Simulation summary

r2SCAN meta-GGA run on SrCr3Ga5 (P3m1) finished: volume = 18.4 Å^3/atom
r²SCAN+rVV10 run on RbLi5Ca3B21F6 (#123) finished: volume = 10.0 Å^3/atom
HSE06 hybrid DFT run on BaYO(BO3) (#38) finished: volume = 14.5 Å^3/atom
r2SCAN meta-GGA run on ZrMo2O6 (#14) finished: volume = 11.6 Å^3/atom
r²SCAN+U run on LiCuO2 (C2/m) finished: volume = 9.3 Å^3/atom
r2SCAN meta-GGA run on Zr2GeO2 (Pmma) finished: volume = 16.3 Å^3/atom
r²SCAN+U run on Ti2VO5 (#9) finished: volume = 10.7 Å^3/atom
r2SCAN meta-GGA run on Fe3Ge2Te6 (#163) finished: volume = 27.0 Å^3/atom
r2SCAN meta-GGA run on CaRu2Se5 (P21/m) finished: volume = 21.5 Å^3/atom
r2SCAN meta-GGA run on SrRh2Se4 (#13) finished: volume = 22.8 Å^3/atom
r2SCAN meta-GGA run on Cs2Te (#164) finished: volume = 55.3 Å^3/atom
r2SCAN meta-GGA run on In2Cr2O7 (Cc) finished: volume = 10.8 Å^3/atom